Computed values

LAK run on Sn2NiCu3Ag2 (Amm2), (001)-plane biaxial strain: -1% finished: near-Fermi-level density of states (DOS, window half-width ≈ 0.2 eV) = 0.362 states/eV per atom
TPSS run on Pb2K (Fd-3m) (remark: doubtful) finished: near-Fermi-level density of states (DOS, window half-width ≈ 0.2 eV) = 0.822 states/eV per atom
r2SCAN+D3(BJ) run on InGa2SbBi2 (P3m1), +1.5% biaxial strain in the (0001) plane finished: near-Fermi-level density of states (DOS, window half-width ≈ 0.2 eV) = 0.056 states/eV per atom, elastic strain energy = 4.039 meV atom⁻¹, avg. in-plane stress (+ = tension) = 1.320 GPa
DFT-PBEsol run on RbB3C5 (Amm2), using the CsB3C5 cell parameters finished: near-Fermi-level density of states (DOS, window half-width ≈ 0.2 eV) = 0.178 states/eV per atom
LAK run on V2WHfSi4 (Pm) finished: near-Fermi-level density of states (DOS, window half-width ≈ 0.2 eV) = 0.525 states/eV per atom, spin polarization around the Fermi energy = -15.97 %, maximum spin magnetic moment on a single atom = 1.205 μ_B
DFT-PBE run on MoTi (Cmmm) finished: near-Fermi-level density of states (DOS, window half-width ≈ 0.2 eV) = 1.218 states/eV per atom, Fermi velocity averaged over the Fermi surface = 4.371 10⁵ m/s
LAK run on Bi2In3Ag3 (Pmm2), at p = 4 GPa finished: near-Fermi-level density of states (DOS, window half-width ≈ 0.2 eV) = 0.381 states/eV per atom
DFT (LDA) run on SnMgAs2 (R3m), -1.5% strain applied along the [0001] axis (remark: doubtful) finished: near-Fermi-level density of states (DOS, window half-width ≈ 0.2 eV) = 0.095 states/eV per atom
DFT-PBE run on alpha-WB (I41/amd), -3% biaxial strain in the (001) plane, other dimensions held finished: near-Fermi-level density of states (DOS, window half-width ≈ 0.2 eV) = 0.279 states/eV per atom
DFT-r2SCAN run on Al5CoMoTi (P4/mmm) finished: near-Fermi-level density of states (DOS, window half-width ≈ 0.2 eV) = 0.618 states/eV per atom
rev-vdW-DF2 run on Na (Im-3m) finished: near-Fermi-level density of states (DOS, window half-width ≈ 0.2 eV) = 0.443 states/eV per atom, Fermi velocity averaged over the Fermi surface = 11.20 10⁵ m/s
DFT-PBE run on RuMoGe2Si2 (Amm2) finished: near-Fermi-level density of states (DOS, window half-width ≈ 0.2 eV) = 0.556 states/eV per atom